Calculated properties

## H6IrLiMn (F-43m)
r2SCAN shifted to the HSE06 gap results
onset of direct absorption at 10 per μm: 4.60 eV
direct absorption at 589 nm: 0.00 per μm
efficiency of an ideal solar cell 0.5 μm thick by direct absorption: 0.0 %

## Mg2AgSn (P4/mmm)
DFT (r2SCAN) results
reflectance (450 nm): 70 %
reflectance (550 nm): 67 %
reflectance (633 nm): 61 %
reflectance (650 nm): 62 %

## Ag2Ba7Rh2 (P-1)
DFT (r2SCAN) results
plasma frequency: 1.65 eV
rms Fermi velocity: 2.75 ×10⁵ m/s
resistivity times mean free path: 52.9 ×10⁻¹⁶ Ω m²
lowest plasma frequency: 1.39 eV
highest plasma frequency: 1.94 eV
resistivity times mean free path along best axis: 39.5 ×10⁻¹⁶ Ω m²

## GeSi2Sr2Zn (P6_3/mmc)
DFT (r2SCAN) results
plasma frequency: 3.14 eV
rms Fermi velocity: 5.60 ×10⁵ m/s
resistivity times mean free path: 29.6 ×10⁻¹⁶ Ω m²
lowest plasma frequency: 1.07 eV
highest plasma frequency: 3.77 eV
resistivity times mean free path along best axis: 21.3 ×10⁻¹⁶ Ω m²